DFT results

mercury monoxide (space group F4̄3m) by DFT (LDA) → formation energy -0.4 eV per atom [experimental value: HgO (Pnma): formation enthalpy -90.8 kJ/mol (298 K)]
TiMoZrHfO₈ (space group P222) by MACE-MPA-0+D3(BJ) (machine-learned potential) → volume 11 Å³ per atom
NiMnSe₂O₈ (space group P3̄m1) by DFT-PBEsol (remark: not the ground state) → bulk modulus 96 GPa
CaFe2Si2 (space group I4/mmm) by DFT (LDA) → density of states within about 0.2 eV of the Fermi level 0.874 states/eV per atom, largest spin moment on one atom 0.000 μB
Ir₄Ca₄Si₃Ge (space group R3) by MACE-MPA-0 (machine-learned potential) → volume 22 Å³ per atom
Cd4Pd2GaAl (space group P-6m2), -2.4% biaxial strain in the (0001) plane by DFT-PBEsol (remark: doubtful) → energy relative to the unstrained cell 14.11 meV/atom
cristobalite-type germanium(IV) oxide (space group P4₁2₁2), +3.6% shear, axes [100] and [001] by DFT-PBEsol → mean electron effective mass 0.45 electron masses
cesium hexafluoroiodate(V) (space group R3̄m) by DFT-PBEsol → elastic constant C44 2.62 GPa, Poisson's ratio (Hill average) 0.360, longitudinal speed of sound in a polycrystal 1.941 km/s, transverse speed of sound in a polycrystal 0.909 km/s, elastic Debye temperature 111.1 K
SnCe (space group I4₁/amd) by HSE03 (remark: doubtful: the run may have ended in a false, metastable or unconverged electronic or spin state) → density of states within about 0.2 eV of the Fermi level 1.639 states/eV per atom, spin polarisation near the Fermi level 67.36 %, largest spin moment on one atom 0.992 μB
In5P3As2 (space group C2) by DFT-r2SCAN → mean electron effective mass 0.05 electron masses
AlIn₆AsP₂Sb₄ (space group Cm) by DFT-r2SCAN (remark: doubtful: the gap is so narrow that the bands may be inverted) → hole mass (harmonic mean over directions) 0.059 m_e
WScN₃ (space group C2/m) by DFT-PBEsol (remark: doubtful: the gap is so narrow that the bands may be inverted) → hole mass (harmonic mean over directions) 1.452 m_e